DFT results

With HSE06 hybrid DFT, we obtain for an O vacancy with added 2 H near the interface of SiO2 on the polar faces of 4H-SiC (3.1 Å into the amorphous SiO2 from interface 1, the Si face, (0001), of 4H-SiC against SiO2) (remark: one site in one model; the passivant doesn't stay bonded at the defect) a net magnetic moment (spin only) in charge state +3 of 1 μ_B and a Hirshfeld spin moment of the Si atom carrying the most spin, charge state +3 of 0.62 μ_B.